DFT results

Li2ClF in P4/mmm, (110) surface, 7.1 Å film; r2SCAN+D3(BJ); electron affinity: 0.69 eV
Ga4InP5(010) surface in Cm, 7.8 Å slab; optB88-vdW; electron affinity: 4.24 eV